compound & symmetry & theory & remark & mixing energy relative to CsSrCl3 and CsBaCl3 in the P4/mbm structure [meV per atom] \\
\hline
ordered CsBa0.5Sr0.5Cl3 & P4/m & PBEsol+D3 & doubtful: the cell and its end members may not have kept one structure & 4.211 \\